First-principles data

HSE06 gives Mn incorporated on Ga or In sites at the In0.5Ga0.5P/GaAs(001) heterojunction interface (1.56×10¹⁴ cm⁻²) an energy relative to the main interface site (in place of Ga, in the interior of GaAs) of 0.20 eV, an energy relative to the main interface site (in place of Ga, in the first atomic layer of In0.5Ga0.5P) of 0.00 eV and an energy relative to the main interface site (in place of Ga, in the interior of In0.5Ga0.5P) of 0.11 eV.